cubic Ag [Fm$\bar{3}$m], substitutional lanthanum atom by r2SCAN (remark: not checked against measurements) → solution energy of La relative to bulk La 0.11 eV
interstitial Ti in a-SiN:H with 20 at.% H, charge q = +2, E$_{F}$ − E$_{VBM}$ = E$_{g}$/2, mean of the per-cell minimum-energy sites by DD-PBE0 on r²SCAN geometries (remark: not checked against measurements; the glass is a bond-switching model) → insertion energy relative to an isolated Ti atom -3.76 eV
Ti5Si3 [P63/mcm], Cd on Ti's site, the lowest of the inequivalent sites, rich limits set by the pure elements or spontaneous vacancies, ignoring other compounds by PBEsol on r²SCAN geometries (remark: not checked against measurements) → solution energy of Cd under Ti-rich conditions, relative to bulk Cd 1.85 eV, solution energy of Cd under Si-rich conditions, relative to bulk Cd 0.51 eV
hexagonal ZrB$_{2}$ [P6/mmm], tantalum-for-zirconium substitution, chemical potentials bounded by the elemental phases or spontaneous vacancy formation, competing compounds not considered by RPBE on r²SCAN geometries (remark: not checked against measurements; may not be converged with the cell's size) → solution energy of Ta under Zr-rich conditions, relative to bulk Ta 0.90 eV, solution energy of Ta under B-rich conditions, relative to bulk Ta -2.09 eV
tetragonal Al$_{3}$Ru$_{2}$ [I4/mmm], beryllium-for-aluminum substitution, lowest-energy inequivalent site by optB86b-vdW on r²SCAN geometries (remark: not checked against measurements) → Be impurity formation energy, referenced to bulk Be and bulk Al 0.83 eV
tetragonal Nb$_{4}$N$_{3}$ [I4/mmm], nickel-for-nitrogen substitution, lowest-energy inequivalent site by PBEsol on r²SCAN geometries (remark: not checked against measurements) → heat of solution of nickel (references: bulk Ni, N$_{2}$) 5.04 eV
Ta5N6 [P63/mcm], Mn on Ta's site, the lowest of the inequivalent sites by r2SCAN (remark: not checked against measurements; the ideal crystal is unstable in this method; a structure wasn't relaxed in its final electronic state; the lone guest isn't fully relaxed) → Mn impurity formation energy, referenced to bulk Mn and bulk Ta 0.18 eV
trigonal Al$_{3}$Ni$_{2}$ [P$\bar{3}$m1], boron interstitial, B replaces Ni and the displaced Ni goes off-lattice (lowest-energy site), 8 Al/3 Ni neighbours, vs. α-rhombohedral B by r2SCAN (remark: not checked against measurements; the lowest interstitial has a host atom off its site, which may take a high barrier to reach; in the undisturbed crystal it would dissolve less, bind to vacancies more strongly and perhaps move faster) → solution energy without ZPE correction 1.72 eV
an extra Li atom in amorphous GeSe, charge +1, Fermi level at mid-gap, mean over cells' lowest sites by r2SCAN (remark: not checked against measurements; a learned potential made the glass) → solution energy referenced to bulk Li -1.75 eV, insertion energy relative to an isolated Li atom -3.33 eV
cubic TaC [Fm$\bar{3}$m], iron-for-tantalum substitution by PBEsol on r²SCAN geometries (remark: not checked against measurements) → Fe impurity formation energy, referenced to bulk Fe and bulk Ta 3.15 eV
WSi2 [I4/mmm], interstitial S, most stable site, S next to 6 Si and 2 W, S taken from H2S with release of H2 by r2SCAN (remark: not checked against measurements) → solution energy without ZPE correction 7.40 eV, heat of solution with zero-point correction 7.35 eV
Sn atom inserted into amorphous TiO$_{2}$, charge q = +2, E$_{F}$ − E$_{VBM}$ = E$_{g}$/2, mean of the per-cell minimum-energy sites by PBEsol on r²SCAN geometries (remark: not checked against measurements; a learned potential made the glass) → solution energy referenced to bulk Sn -1.64 eV, insertion energy relative to an isolated Sn atom -5.21 eV
La$_{2}$Si$_{2}$O$_{7}$ in non-crystalline form, one He atom, lowest-energy interstitial site of one cell, centre 2.62 Å from the nearest pristine host atom, shortest contact with the host He···O 2.63 Å by r²SCAN on r²SCAN+rVV10 geometries (remark: not checked against measurements; a learned potential made the glass) → dissolution energy (referenced to the free gas, negative if favorable) 0.08 eV
trigonal W$_{2}$C [P$\bar{3}$1m], tin-for-carbon substitution, lowest-energy inequivalent site by optB86b-vdW on r²SCAN geometries (remark: not checked against measurements) → Sn impurity formation energy, referenced to bulk Sn and diamond 7.28 eV
hexagonal Hf [P6$_{3}$/mmc], substitutional beryllium atom by PBEsol on r²SCAN geometries (remark: not checked against measurements) → solution energy of Be relative to bulk Be 0.85 eV
cubic W [Pm$\bar{3}$n], bound vacancy–carbon pair, lowest-energy W site, C with 6 W neighbours, energy includes creating the vacancy, C sourced from CH$_{4}$ with H$_{2}$ released by r²SCAN+rVV10 on rescaled r²SCAN geometries (remark: not checked against measurements) → solution energy without ZPE correction 5.18 eV, energy of dissolution (r2SCAN ZPVE included) 4.58 eV